Calculations on thermal ALD of Rh on Rh(100) from Rh(acac)(cod), then B2H6 (doses: 10 Pa for 2 s then 100 Pa for 10 s, with 5 s purges, acac: acetylacetonate, cod: 1,5-cyclooctadiene) with a mean-field microkinetic model on optB88-vdW//rev-vdW-DF2 (worse than guessing on published processes) (remark: this model missed its lab check; the model has no sink for the precursor's carbon, so any that stays limits growth; saturation is unsure, as dense layers rebuild the surface; no growth of Rh, with solid B favoured; that may be false, as this functional puts deposition too far uphill) yield a net Rh growth per cycle (100 °C) of 0.00 atoms/nm², a net Rh growth per cycle (200 °C) of 0.00 atoms/nm², a net Rh growth per cycle (300 °C) of 0.00 atoms/nm² and a net Rh growth per cycle (400 °C) of 0.00 atoms/nm².